{"compound": "monoclinic Ti2V4Al3", "space_group": "C2/m", "method": "r²SCAN", "shortest Al–Al distance [Å]": 2.58, "shortest V–V distance [Å]": 2.62, "minimum Ti–V interatomic distance [Å]": 2.64, "minimum V–Al interatomic distance [Å]": 2.66}
{"compound": "monoclinic PtGa2Al8", "space_group": "C2/m", "method": "r²SCAN", "minimum Pt–Al interatomic distance [Å]": 2.48, "shortest Al–Al distance [Å]": 2.63, "minimum Ga–Al interatomic distance [Å]": 2.64}
{"compound": "tetragonal Ba2Ir3PtSb4", "space_group": "P-4m2", "method": "r²SCAN", "minimum Ir–Sb interatomic distance [Å]": 2.67, "minimum Pt–Sb interatomic distance [Å]": 2.71, "minimum Ba–Sb interatomic distance [Å]": 3.52}
{"compound": "triclinic MgTi3V5O16", "space_group": "P1", "method": "r²SCAN+U", "minimum V–O interatomic distance [Å]": 1.75, "minimum Ti–O interatomic distance [Å]": 1.83, "minimum Mg–O interatomic distance [Å]": 1.93}
{"compound": "K2PbPuSe4", "space_group": "P2/m", "method": "r²SCAN+rVV10", "minimum Pu–Se interatomic distance [Å]": 2.80, "minimum Pb–Se interatomic distance [Å]": 3.04, "minimum K–Se interatomic distance [Å]": 3.22}
{"compound": "monoclinic Ca2Y3S6", "space_group": "C2/m", "method": "r²SCAN", "minimum Y–S interatomic distance [Å]": 2.73, "minimum Ca–S interatomic distance [Å]": 2.83}
{"compound": "orthorhombic TlSrVO4", "space_group": "P2_12_12_1", "method": "r²SCAN", "minimum V–O interatomic distance [Å]": 1.70, "minimum Tl–O interatomic distance [Å]": 2.55, "minimum Sr–O interatomic distance [Å]": 2.57}
{"compound": "monoclinic C14H19NO2", "space_group": "P2_1", "method": "r²SCAN+rVV10", "minimum H–O interatomic distance [Å]": 0.99, "minimum H–N interatomic distance [Å]": 1.01, "minimum C–H interatomic distance [Å]": 1.08, "minimum C–O interatomic distance [Å]": 1.23, "shortest C–C distance [Å]": 1.34}